Q: What does r2SCAN+rVV10 give for the etch step (*O)3SiF + HF(g) → (*O)2SiF2 + *OH (HF breaking the Si-O back bond, with a neighbouring group of the surface as the proton's relay) on low quartz SiO2(10-10) with 7.6 vicinal silanols per square nanometre (A_cell = 1.31 nm²) (remark: not checked against measurements)?
A: The E_ads = E(surface + reactant) − E(surface) − E(reactant) is -0.75 eV and the reaction energy ΔEr (product relative to isolated reactants) is -0.46 eV.